compound, system, method, remark, log10 of the rate constant in s⁻¹ for reaction from the adsorbed state at 25 °C, log10 of the rate constant in s⁻¹ for reaction from the adsorbed state at 250 °C, log10 of the rate constant in s⁻¹ for reaction from the adsorbed state at 600 °C
amorphous SiO2 carrying 2.1 O-bound trimethylsilyl groups and 2.1 OH on each square nanometer, "etch step (*O)3Si(OH) + HF(g) + H2O(g) → (*O)3SiF + H2O(g) + H2O(g) (HF replacing OH, with H2O as the proton's relay), scission of the 1.62 Å bond at the Si with starting Si-O bonds of 1.60, 1.61, 1.62 and 1.65 Å, in-plane cell area 1.45 nm²", transition-state theory on HSE06-D3(BJ)//r2SCAN+rVV10, r2SCAN+rVV10 missed its lab check on barriers; one patch of a glass that a learned potential made; one site of one small amorphous model; the products lie above the transition state, -4.1, 2.4, 5.8